HfZrO<sub>4</sub> in Pc, Ga-La pair (Ga<sub>Hf</sub>–La<sub>Hf</sub>), polar orthorhombic phase, Hf and Zr in alternate (001) planes, charge -1, spin 1/2, about C1 symmetry, nucleus: Zr with 7 O at 2.05 to 2.32 Å, 2.15 Å from the atom with the most spin by DFT-HSE06 (remark: this charge is never the stable one) → ⁹¹Zr nuclear quadrupole coupling constant (NQCC) 26.6 MHz, η<sub>Q</sub> 0.67, spin density integrated over the atom's Voronoi cell 0.006 electrons, integrated s spin density inside the atomic PAW sphere 0.001 electrons, p-orbital spin population in the atom's PAW sphere 0.002 electrons, integrated d spin density inside the atomic PAW sphere 0.001 electrons
monoclinic ZrO<sub>2</sub>, Ir substituting for Zr, charge 0, spin 1/2, about C1 symmetry, nucleus: Zr with 7 O at 2.05 to 2.26 Å, 3.2 Å from the atom with the most spin by DFT-HSE06 (remark: not checked against measurements) → ⁹¹Zr nuclear quadrupole coupling constant (NQCC) -19.7 MHz, η<sub>Q</sub> 0.59